| Compound | Symmetry | Case | Theory | Remark | Ionization potential [eV] |
|---|---|---|---|---|---|
| AgAuCl4 (silver tetrachloroaurate) | - | Cl_Au⁰ center in a sheet, periodic cell with 36 atoms | HSE | - | 7.82 |
| Hf1 S3 Se3 Sn2 | - | 2D form | TM | doubtful | 6.11 |
| MgVI4 | P2/m | sheet, 2 layers | HISS | - | 7.15 |
| Cu1 Mg1 P1 | P63mc, no. 186 | (11-20) slab, d_slab = 3.9 Å | r²SCAN+rVV10 | - | 4.05 |
| SrZnOTe | Cmc21 | (100) surface, 10.6 Å film | GGA-PBEsol | - | 4.86 |
| Al1 B1 N1 P1 | P3m1, no. 156 | (11-20) slab, d_slab = 4.7 Å | WC | - | 5.42 |
| Hf1 S1 Se1 | P21/m, no. 11 | 2D form, 2 monolayers | r²SCAN+D3(BJ) | - | 6.08 |
| Pb3 Se1 Sn2 Te4 | Imm2, no. 44 | (100) slab, d_slab = 8.9 Å | TM | - | 4.43 |